beta-Ga2O3 in C2/m, C_O-Li_i complex, ground-state structure at each charge state q
functional: HSE06 hybrid DFT
remark: not checked against measurements
formation energy change ΔE_form at the VBM for defect charge -1 and a -1.5% hydrostatic change in cell volume: 254 meV
formation energy change ΔE_form at the VBM for defect charge -1 and a +1.5% hydrostatic change in cell volume: -248 meV
formation enthalpy change of the defect in charge state -1 with -2% equibiaxial strain in the (001) plane, Fermi energy at the valence-band edge: 563 meV
formation enthalpy change of the defect in charge state -1 with +2% equibiaxial strain in the (001) plane, Fermi energy at the valence-band edge: -622 meV
ΔE^f (q = -1, E_F = E_v, σ ∥ [100], ε = -1%): 147 meV
ΔE^f (q = -1, E_F = E_v, σ ∥ [100], ε = +1%): -148 meV

C in Fd-3m, Mg on C's site, in its lowest form at each charge
functional: HSE06 hybrid DFT
change in defect formation energy at -1.5% volumetric strain under hydrostatic deformation, charge state 0: 471 meV
change in defect formation energy at +1.5% volumetric strain under hydrostatic deformation, charge state 0: -463 meV
ΔE_f at -2% biaxial strain in the (001) plane, lowest-energy defect orientation, q = 0: 975 meV
ΔE_f at +2% biaxial strain in the (001) plane, lowest-energy defect orientation, q = 0: -1187 meV
change in defect formation energy at -1% strain under uniaxial stress along [110] for charge state 0, most favorable orientation: 247 meV
change in defect formation energy at +1% strain under uniaxial stress along [110] for charge state 0, most favorable orientation: -326 meV

diamond cubic Si in Fd-3m, interstitial Ge, in its lowest form at each charge
functional: HSE06 hybrid DFT
formation energy change ΔE_form at the VBM for defect charge +2 and a -1.5% hydrostatic change in cell volume: 154 meV
formation energy change ΔE_form at the VBM for defect charge +2 and a +1.5% hydrostatic change in cell volume: -149 meV
ΔE_f at -2% biaxial strain in the (001) plane, lowest-energy defect orientation, q = +2, E_F = E_VBM: 443 meV
ΔE_f at +2% biaxial strain in the (001) plane, lowest-energy defect orientation, q = +2, E_F = E_VBM: 81 meV
ΔE_form (-1% strain, uniaxial stress ∥ [110], q = +2, E_F at VBM, most stable orientation): 206 meV
ΔE_form (+1% strain, uniaxial stress ∥ [110], q = +2, E_F at VBM, most stable orientation): 18 meV

hexagonal La2O3, point defect Ti_La, ground-state structure at each charge state q
functional: HSE06 hybrid DFT
remark: the supercell may bias an open shell's anisotropy; not checked against measurements
change in defect formation energy at -1.5% volumetric strain under hydrostatic deformation, charge state 0: -44 meV
change in defect formation energy at +1.5% volumetric strain under hydrostatic deformation, charge state 0: 25 meV
ΔE_form (-2% biaxial strain, (001) plane, q = 0): -322 meV
ΔE_form (+2% biaxial strain, (001) plane, q = 0): 224 meV
change in defect formation energy at -1% strain under uniaxial stress along [100] for charge state 0, most favorable orientation: -31 meV
change in defect formation energy at +1% strain under uniaxial stress along [100] for charge state 0, most favorable orientation: 12 meV